Computed values

TPSS predicts that ordered Ba₀.₅Ca₀.₅N₆ (#6) (remark: doubtful: it includes the strain energy of another functional's geometry) has an energy of formation of -0.07 eV per atom.

PBEsol+D3(BJ) gives Ag₃SbS₂TeSe (#1) (remark: doubtful: it includes the strain energy of another functional's geometry) an energy of formation of 0.01 eV per atom.

r2SCAN meta-GGA predicts that MnAg₈ (#139) (remark: not the ground state) has an energy of formation of 0.02 eV per atom.

DFT-LDA predicts that Cs₂SrMnBr₆ (#225) (remark: doubtful: it includes the strain energy of another functional's geometry) has an energy of formation of -1.77 eV per atom.

DFT (PBEsol) gives Ca₂P₂O₇ (#12) an energy of formation of -2.86 eV per atom. As measured, Ca2P2O7 (phase not stated) has a formation enthalpy of -3338.8 kJ/mol (single crystal, 298 K).

WC gives CaWO4 (I41/a) (remark: doubtful: it includes the strain energy of another functional's geometry) an energy of formation of -2.70 eV per atom. When it is measured, the formation enthalpy is -2.835 eV/atom (tetragonal).

HSE06 hybrid DFT predicts that Zr₃TaNi₂ (#42) has an energy of formation of -0.23 eV per atom.

rSCAN predicts that CaYPt2 (P4/mmm) (remark: doubtful: it includes the strain energy of another functional's geometry) has an energy of formation of -1.15 eV per atom.

r2SCAN+SOC gives Zr₂VC (#187) an energy of formation of -0.33 eV per atom.

HSE06 hybrid DFT gives beta-Bi₂Ti₄O₁₁ an energy of formation of -2.61 eV per atom.

PET-OMAD-S (machine-learned potential) gives Ti₅Pd (#123) (remark: doubtful: it relaxed to a cell whose proportions differ from the given one's by over 8%) an energy of formation of -0.20 eV per atom.

DFT (PBEsol) predicts that BaYPd2Ga2 (P-3m1) has an energy of formation of -0.76 eV per atom.